gaseous WCp2⁻, doublet, anion of: bis(cyclopentadienyl)tungsten | ωB97X-D3(BJ) | Hirshfeld charge on the W atom: 0.03 e | Hirshfeld charge on each cyclopentadienyl ligand: -0.52 e | Hirshfeld spin population on the W atom: 0.70 | Hirshfeld spin population on each cyclopentadienyl ligand: 0.15
gaseous WOCl4, name: tetrachlorooxotungsten | ωB97X-D3(BJ) | Hirshfeld charge on the W atom: 0.69 e | Hirshfeld charge on the O atom: -0.22 e | Hirshfeld charge on each Cl atom: -0.12 e
gaseous WBr2⁻, sextet, anion of: tungsten dibromide | ωB97X-D3(BJ) (remark: a ground state's spin is unsure) | Hirshfeld charge on the W atom: -0.11 e | Hirshfeld charge on each Br atom: -0.45 e | Hirshfeld spin population on the W atom: 4.64 | Hirshfeld spin population on each Br atom: 0.18
gaseous W(CO)3(NH3)⁺, doublet, cation of: amminetricarbonyltungsten | ωB97X-D3(BJ) | Hirshfeld charge on the W atom: 0.49 e | least positive Hirshfeld charge on one carbonyl ligand: 0.00 e | most positive Hirshfeld charge on one carbonyl ligand: 0.09 e | Hirshfeld charge on the ammine ligand: 0.40 e | Hirshfeld spin population on the W atom: 0.69 | lowest Hirshfeld spin population on one carbonyl ligand: 0.06
gaseous WHCl5⁻, doublet, anion of: pentachlorohydridotungsten | ωB97X-D3(BJ) | Hirshfeld charge on the W atom: 0.37 e | Hirshfeld charge on the H atom: -0.09 e | least positive Hirshfeld charge on one Cl atom: -0.28 e | most positive Hirshfeld charge on one Cl atom: -0.20 e | Hirshfeld spin population on the W atom: 0.79 | Hirshfeld spin population on the H atom: 0.00
gaseous WCl5(OMe2)⁺, singlet, cation of: pentachloro(dimethyl ether)tungsten | ωB97X-D3(BJ) | Hirshfeld charge on the W atom: 0.63 e | least positive Hirshfeld charge on one Cl atom: -0.01 e | most positive Hirshfeld charge on one Cl atom: 0.09 e | Hirshfeld charge on the dimethyl ether ligand: 0.32 e
gaseous WOCl4(NCMe), name: (acetonitrile)tetrachlorooxotungsten | ωB97X-D3(BJ) | Hirshfeld charge on the W atom: 0.64 e | Hirshfeld charge on the O atom: -0.23 e | Hirshfeld charge on each Cl atom: -0.15 e | Hirshfeld charge on the acetonitrile ligand: 0.21 e
gaseous WCl3(NH2)⁻, quartet, anion of: amidotrichlorotungsten | ωB97X-D3(BJ) | Hirshfeld charge on the W atom: 0.27 e | least positive Hirshfeld charge on one Cl atom: -0.39 e | most positive Hirshfeld charge on one Cl atom: -0.34 e | Hirshfeld charge on the amido ligand: -0.16 e | Hirshfeld spin population on the W atom: 2.54 | lowest Hirshfeld spin population on one Cl atom: 0.10
gaseous W(OH), name: hydroxotungsten | ωB97X-D3(BJ) (remark: a ground state's spin is unsure) | Hirshfeld charge on the W atom: 0.10 e | Hirshfeld charge on the hydroxo ligand: -0.10 e | Hirshfeld spin population on the W atom: 2.94 | Hirshfeld spin population on the hydroxo ligand: 0.05
gaseous WOCl⁻, triplet, anion of: chlorooxotungsten | ωB97X-D3(BJ) (remark: a ground state's spin is unsure) | Hirshfeld charge on the W atom: -0.16 e | Hirshfeld charge on the O atom: -0.46 e | Hirshfeld charge on the Cl atom: -0.38 e | Hirshfeld spin population on the W atom: 2.04 | Hirshfeld spin population on the O atom: -0.06 | Hirshfeld spin population on the Cl atom: 0.02
gaseous W(CO)2(NO)⁺, singlet, cation of: dicarbonyl(nitrosyl)tungsten | ωB97X-D3(BJ) | Hirshfeld charge on the W atom: 0.75 e | Hirshfeld charge on each carbonyl ligand: 0.10 e | Hirshfeld charge on the nitrosyl ligand: 0.05 e
gaseous W(NtBu)(NMe2)⁻, triplet, anion of: (tert-butylimido)(dimethylamido)tungsten | ωB97X-D3(BJ) (remark: a ground state's spin is unsure) | Hirshfeld charge on the W atom: -0.10 e | Hirshfeld charge on the tert-butylimido ligand: -0.53 e | Hirshfeld charge on the dimethylamido ligand: -0.37 e | Hirshfeld spin population on the W atom: 2.03 | Hirshfeld spin population on the tert-butylimido ligand: -0.06 | Hirshfeld spin population on the dimethylamido ligand: 0.03